Within SevenNet-0+D3(BJ) (machine-learned potential), an Y substitutional on Sc (YSc) (site 2 of 2) in BiSbSc2Te6 in P1 (site fraction 1/6) is found to have a substitution energy of -0.34 eV.

A Ge substitutional on Tl (GeTl) in Li3Tl in Fm-3m (site fraction 1/8) was studied in r²SCAN, where its substitution energy equals -0.34 eV.